Simulation summary

A surface Si atom (bonded to H and 3 Si; 0.8 Å below the adsorbate-free surface's top heavy atom) beside reacted Br2 (split into 2 × Br (on Si)) on Si(111), with one H on each top Si atom (coverage 0.87 per nm²) was studied in PBEsol ΔSCF on r²SCAN+rVV10 geometries (remark: its lab check passed, but had no case like this; other products may be lower), where its BE(Si 2p3/2) relative to E_vac of the surface prior to adsorption (single-line experimental calibration) equals 104.08 eV and its ΔBE(Si 2p3/2) vs. the substrate peak equals -0.05 eV.

A Si atom (in a molecule with no bond to the surface; bonded to N and 3 C; one of 2 alike) of intact adsorbed SiMe3(NHSiMe3) on amorphous Si3N4 with 4.3 NH2 and 4.3 NH per nm² (coverage 0.86 per nm²) was studied in HSE06 ΔSCF on r²SCAN+rVV10 geometries (remark: its lab check passed, but had no case like this; one small patch, and a learned potential made the glass; the surface is metastable, as it has a lower form), where its BE(Si 2p3/2) relative to E_vac of the surface prior to adsorption (single-line experimental calibration) equals 104.42 eV and its ΔBE(Si 2p3/2) vs. the substrate peak equals -0.85 eV.